First-principles data

According to VASP (PBEsol with hybrid band edges), GaSb, doped with 10^18.6 cm⁻³ Zn, grown at 400 °C with anion share 1 and 10^−1 bar of hydrogen, annealed at 400 °C has a log10 of the holes per cm³ of 18.60, an acceptor level of 0.0107 eV, a log10 of the compensating charge per cm³ of 13.47 and a supersaturation of -0.551 eV. According to VASP (PBEsol with hybrid band edges), BP, doped with 10^19.05 cm⁻³ Be and 10^16 cm⁻³ O, grown at 1100 °C with anion share 1 has a log10 of the holes per cm³ of 18.82, an acceptor level of 0.0792 eV, a log10 of the compensating charge per cm³ of 17.06 and a supersaturation of 1.43 eV. According to VASP (PBEsol with hybrid band edges), WS₂–MoS₂ mixed crystal with 25% MoS₂ and Nb impurities at a density of 10^17.5 cm⁻³ (growth conditions: 1025 °C, anion share 1) has a log10 of the holes per cm³ of 16.66, an acceptor level of 0.184 eV and a supersaturation of -1.38 eV. At the VASP (PBEsol with hybrid band edges) level, Li-doped ZnTe (10^17.3 cm⁻³) grown at 800 °C with an anion share of 1 shows a log10 of the holes per cm³ of 17.43, a log10 of the compensating charge per cm³ of 15.54, a log10 of the solubility per cm³ of 20.68 and a supersaturation of -0.740 eV. At the HSE06 defect energies in mass-action equilibrium level, CuGaO2, doped with 10^19.7 cm⁻³ Mg, grown at 650 °C with anion share 0.55 and copper share 1 shows a log10 of the holes per cm³ of 17.37. According to VASP (PBEsol with hybrid band edges), Ge grown at 700 °C and doped with Ga to 10^20 cm⁻³ has a log10 of the holes per cm³ of 20.00, a log10 of the compensating charge per cm³ of 12.42 and a log10 of the solubility per cm³ of 20.49. According to our DFT code (r2SCAN), Ta-doped WS₂ (10^20.35 cm⁻³) grown at 700 °C with an anion share of 0.6 has a log10 of the holes per cm³ of 20.35, an acceptor level of 0.110 eV and a supersaturation of -0.0972 eV. According to HSE (33% exact exchange) defect energies in mass action, GaAs with 40% AlAs, doped with 10^18.3 cm⁻³ Mg, grown at 850 °C with anion share 0.7 has a log10 of the holes per cm³ of 18.13, a log10 of the compensating charge per cm³ of 14.78 and a supersaturation of -0.214 eV. At the VASP (PBEsol) level, GaAs, doped with 10^20.1 cm⁻³ Hg, grown at 900 °C with anion share 0.75 shows a log10 of the holes per cm³ of 20.10 and a supersaturation of 0.347 eV. At the DFT code (r2SCAN) level, Na-doped SnO (10^17 cm⁻³) grown at 295 °C with an anion share of 1 shows a log10 of the holes per cm³ of 19.35, an acceptor level of 0.0606 eV, a log10 of the solubility per cm³ of 19.11 and a supersaturation of -0.262 eV. At the DFT code (r2SCAN) level, aluminum-doped 4H-SiC with a doping concentration of 10^19.1 cm⁻³, grown at 1800 °C and anion share 0.8 shows a log10 of the holes per cm³ of 18.34, a log10 of the compensating charge per cm³ of 13.07 and a supersaturation of -0.930 eV. At the DFT code (r2SCAN) level, 750 °C-grown Si_(1−x)Ge_x:Ga (x = 37%, Ga concentration 10^19.4 cm⁻³) shows a log10 of the holes per cm³ of 19.40 and a supersaturation of -0.393 eV. At the VASP (PBEsol with hybrid band edges) level, Be-doped GaAs (10^17.2 cm⁻³) grown at 800 °C with an anion share of 0.35 shows a log10 of the holes per cm³ of 17.17, a log10 of the compensating charge per cm³ of 13.14, a log10 of the solubility per cm³ of 19.78 and a supersaturation of -1.10 eV. According to VASP (PBEsol with hybrid band edges), GaP doped to 10^17.1 cm⁻³ with zinc, grown at 1000 °C in 10^−1 bar of hydrogen with the anion chemical potential a fraction 0.75 of the way from the anion-poor to the anion-rich limit, and subsequently annealed at 475 °C has a log10 of the holes per cm³ of 17.06, an acceptor level of 0.0451 eV, a log10 of the compensating charge per cm³ of 15.46 and a supersaturation of -1.14 eV. According to HSE06 defect energies in mass action, Nb-doped MoS₂ (10^19 cm⁻³) grown at 700 °C with an anion share of 0.6 has a log10 of the holes per cm³ of 17.91 and a supersaturation of -0.526 eV. According to VASP (PBEsol with hybrid band edges), CuBr, doped with 10^15 cm⁻³ Li, grown at 280 °C with anion share 1 has a log10 of the holes per cm³ of 15.93, a log10 of the compensating charge per cm³ of 19.74 and a supersaturation of -0.772 eV. At the HSE (33% exact exchange) defect energies in mass action level, CdTe–ZnTe mixed crystal with 40% ZnTe and Li impurities at a density of 10^18 cm⁻³ (growth conditions: 1000 °C, anion share 1) shows a log10 of the holes per cm³ of 18.12, a log10 of the solubility per cm³ of 20.91 and a supersaturation of -0.865 eV. According to VASP (PBEsol with hybrid band edges), CdTe with 8% MgTe, doped with 10^17 cm⁻³ Na, grown at 600 °C with anion share 0.9 has a log10 of the holes per cm³ of 15.84, an acceptor level of 0.0633 eV, a log10 of the solubility per cm³ of 19.60 and a supersaturation of -0.382 eV. At the VASP (PBEsol) level, Na-doped SnS (10^18.4 cm⁻³) grown at 375 °C with an anion share of 1 shows a log10 of the holes per cm³ of 19.30, a log10 of the solubility per cm³ of 20.26 and a supersaturation of -0.414 eV. At the DFT code (r2SCAN) level, 800 °C-grown Si_(1−x)Ge_x:Ga (x = 28%, Ga concentration 10^20 cm⁻³) shows a log10 of the holes per cm³ of 20.00, an acceptor level of 0.0310 eV and a supersaturation of -0.160 eV. According to VASP (PBEsol with hybrid band edges), P-doped CdTe (10^17.75 cm⁻³) grown at 1000 °C with an anion share of 0.2 has a log10 of the holes per cm³ of 17.45, an acceptor level of 0.0498 eV, a log10 of the compensating charge per cm³ of 17.29 and a supersaturation of -0.555 eV. At the VASP (PBEsol) level, Be-doped GaSe (10^19 cm⁻³) grown at 900 °C with an anion share of 1 shows a log10 of the holes per cm³ of 18.37, an acceptor level of 0.115 eV, a log10 of the compensating charge per cm³ of 17.07 and a supersaturation of 0.176 eV. At the HSE (33% exact exchange) defect energies in mass action level, InAs–GaAs mixed crystal with 47% GaAs and Zn impurities at a density of 10^17.98 cm⁻³ (growth conditions: 720 °C, anion share 0.57) shows a log10 of the holes per cm³ of 17.91, a log10 of the compensating charge per cm³ of 12.62, a log10 of the solubility per cm³ of 19.71 and a supersaturation of -0.663 eV. According to VASP (PBEsol with hybrid band edges), Si grown at 1100 °C and doped with B to 10^16.7 cm⁻³ has a log10 of the holes per cm³ of 16.69. According to VASP (PBEsol with hybrid band edges), Tl-doped SnSe (10^19 cm⁻³) grown at 500 °C with an anion share of 1 has a log10 of the holes per cm³ of 19.23, a log10 of the compensating charge per cm³ of 14.14, a log10 of the solubility per cm³ of 20.43 and a supersaturation of -0.483 eV. At the HSE (25% exact exchange in Si, 33% in Ge) defect energies with mass action level, 900 °C-grown Si_(1−x)Ge_x:Ga (x = 20%, Ga concentration 10^20 cm⁻³) shows a log10 of the holes per cm³ of 20.00, a log10 of the solubility per cm³ of 19.83 and a supersaturation of 0.0824 eV. At the VASP (PBEsol with hybrid band edges) level, P-doped CdTe (10^16.5 cm⁻³) grown at 450 °C with an anion share of 1 shows a log10 of the holes per cm³ of 16.46, an acceptor level of 0.0498 eV, a log10 of the compensating charge per cm³ of 14.93 and a supersaturation of 0.501 eV. According to VASP (PBEsol with hybrid band edges), a solid solution of 40 mol% AlSb in GaSb, Zn-doped at a level of 10^18 cm⁻³, grown under hydrogen (10^−3 bar, 520 °C, anion share 0.5) and thermally annealed at 350 °C has a log10 of the holes per cm³ of 17.92, a log10 of the compensating charge per cm³ of 13.51, a log10 of the solubility per cm³ of 19.79 and a supersaturation of -0.599 eV. According to VASP (PBEsol with hybrid band edges), Sn-doped GaSb (10^17.4 cm⁻³) grown at 600 °C with an anion share of 0.5 has a log10 of the holes per cm³ of 18.22, a log10 of the compensating charge per cm³ of 15.33 and a supersaturation of -0.653 eV. According to VASP (PBEsol), diamond (C) doped with boron to 10^20 cm⁻³ at a growth temperature of 1700 °C has a log10 of the holes per cm³ of 19.42, a log10 of the solubility per cm³ of 20.32 and a supersaturation of -0.314 eV. According to VASP (PBEsol), ZnTe with 5% MgTe, doped with 10^18 cm⁻³ P, grown at 500 °C with anion share 0.25 and 10^−1 bar of hydrogen, annealed at 450 °C has a log10 of the holes per cm³ of 17.84 and a supersaturation of -0.420 eV. At the VASP (PBEsol) level, a solid solution of 3 mol% MgTe in ZnTe, P-doped at a level of 10^18 cm⁻³, grown under hydrogen (10^−1 bar, 500 °C, anion share 0.25) and thermally annealed at 450 °C shows a log10 of the holes per cm³ of 17.85 and a supersaturation of -0.444 eV.